monoclinic zirconium(IV) selenide (#14) by r²SCAN+rVV10 → calculated E_gap 0.61 eV [experimental value: ZrSe2 (1T, P-3m1): band gap = 1.1 eV]
hexagonal MoNbN2 (#187), uniaxially strained by +1.6% along [0001] by r2SCAN → average DOS within approximately ±0.2 eV of the Fermi level 0.513 states/eV per atom, mean magnitude of the group velocity on the Fermi surface 3.620 10⁵ m/s